Calculated properties

Calculations on a K_In center in InAl₃As₄ [No. 215] (atomically ordered alloy) with r2SCAN meta-GGA (remark: this charge state isn't settled) yield a QTAIM charge of the K atom with the defect in the +1 charge state of 0.75 e.